According to MACE-MPA-0 (machine-learned potential), the (11-20) surface of Ga2PSb [P3m1] (8.1 Å film) has a surface energy per unit area of 0.36 J/m^2. According to r2SCAN, Si$_{Al}$ (site 1 of 3) in tetragonal RhNi$_{5}$Al$_{6}$ [#123] (Si doping level: 16.7%) has a density of states N(E) averaged over approximately E$_{F}$ ± 0.4 eV of 0.335 states/eV per atom. According to MACE-MPA-0 (machine-learned potential), monoclinic Mg$_{2}$Ag$_{4}$SiGeTe$_{8}$ [#5] has a formation energy of -0.30 eV per atom. According to r2SCAN, a (110) film of KHg2 (about 11 Å thick, with Cd for the outermost Hg) has a work function of 2.84 eV. At the AM05 level, the (1 0 1) surface of tetragonal SrCo$_{2}$As$_{2}$ [#139] (thickness t = 11.3 Å) shows a surface energy per unit area of 1.11 J/m^2. At the LDA level, the (11-20) surface of CrMoCN [P3m1] (4.2 Å film) (remark: doubtful: it includes the strain energy of another functional's geometry) shows a surface energy per unit area of 3.14 J/m^2. At the PBE level, the (1 1 0) surface of alpha-Li$_{2}$O (thickness t = 11.5 Å) shows a surface energy per unit area of 0.93 J/m^2. At the PBE+D3(BJ) level, Ga$_{Si}$ in trigonal CdSiCTe [#156] (1/9 substitution) shows a density of states N(E) averaged over approximately E$_{F}$ ± 0.4 eV of 0.231 states/eV per atom. At the PBEsol level, Cd$_{Sn}$ (5-fold site) in tetragonal NaSn$_{5}$ [#113] (Cd doping level: 10%) shows a density of states N(E) averaged over approximately E$_{F}$ ± 0.4 eV of 0.467 states/eV per atom. According to PBE, the (0 1 0) surface of orthorhombic In$_{3}$AsSb$_{2}$ [#44] (thickness t = 13.5 Å) has a VBM depth below vacuum of 4.54 eV. At the PBEsol level, the (001) surface of Ta2NbGe6 [C222] (20.4 Å film) shows a density of states N(E) averaged over approximately E$_{F}$ ± 0.2 eV of 0.574 states/eV per atom. According to PBEsol, a 2D sheet of Ta$_{4}$Te$_{5}$S$_{3}$ has an avg. NN distance r$_{NN}$ of 2.575 Å, a vertical height h between the lowest and highest atoms of 3.993 Å, an a-axis length of 6.948 Å, a b-axis length of 12.16 Å, an avg. distance from S to its 3 NNs of 2.428 Å and an avg. distance from Te to its 3 NNs of 2.809 Å. At the HSE06+D3(BJ) level, trigonal SnO$_{2}$ [#152] shows a theoretical band-gap energy of 3.42 eV. Measurements on SnO2 (phase not stated) find a band gap of 3.6 eV (macroscopic bulk). At the PBEsol level, a neutral H interstitial in CdMgSSe [R3m] (28-atom cell) shows a theoretical largest energy gap near the Fermi level of 1.661 eV and a theoretical electronic gap between occupied and empty levels of 0.000 eV. At the PBEsol+U level, Zn$_{Li}$ in rhombohedral LiNbS$_{3}$ [#148] (1/6 substitution) shows a theoretical largest energy gap near the Fermi level of 0.597 eV and a theoretical electronic gap between occupied and empty levels of 0.000 eV. At the PBE level, the (11-20) surface of rhombohedral CdGePAs [#160] (thickness t = 4.1 Å) shows an EA of 4.29 eV.